Simulation summary

With DFT-PBEsol, we obtain for the point defect Nb_Ta^× in Ta2NbSb (P4_2/mmc, tetragonal) (32-site supercell, all Δμ = 0 relative to the elemental phases) an energy of formation of -0.3 eV.
Calculations on the point defect Pb_Se^× (site 1 of 3) in ordered PbS0.2Se0.6Te0.2 (Cm, monoclinic) (30-site supercell, all Δμ = 0 relative to the elemental phases) with optB88-vdW (remark: doubtful: it includes the strain energy of another functional's geometry) yield an energy of formation of 2.7 eV.
Calculations on the point defect Cu_Sn^× in ordered SrCu2Sn0.5Ge1.5 (P-4m2, tetragonal) (40-site supercell, all Δμ = 0 relative to the elemental phases) with hybrid DFT (HSE06) (remark: doubtful: it includes the strain energy of another functional's geometry) yield an energy of formation of 0.5 eV.
With DFT (LDA), we obtain for the point defect Va_In^× (site 2 of 4) in ordered In0.5Ga0.5S0.125Se0.875 (Cm, monoclinic) (48-site supercell, all Δμ = 0 relative to the elemental phases) (remark: doubtful: it includes the strain energy of another functional's geometry) an energy of formation of 2.3 eV.
With vdW-DF-C09, we obtain for the point defect H_i^× in HfAgZn (I4mm, tetragonal) (27-site supercell, all Δμ = 0 relative to the elemental phases) (remark: doubtful: it includes the strain energy of another functional's geometry) an energy of formation of -0.4 eV.
With DFT (LDA), we obtain for a neutral N vacancy (site 2 of 2) in Sc2N (R-3m) (24-atom cell, N-rich) (remark: doubtful: it includes the strain energy of another functional's geometry) an energy of formation of 5.1 eV.
With MACE-MPA-0 (machine-learned potential), we obtain for the point defect Va_Ni^× (12-fold site) in LaNi6Si4 (P-6m2, hexagonal) (33-site supercell, all Δμ = 0 relative to the elemental phases) an energy of formation of 1.3 eV.
Calculations on the point defect Va_P^× (site 3 of 4) in In5AlP6 (Pmm2, orthorhombic) (24-site supercell, all Δμ = 0 relative to the elemental phases) with r2SCAN+D4 (remark: doubtful: it includes the strain energy of another functional's geometry) yield an energy of formation of 2.9 eV.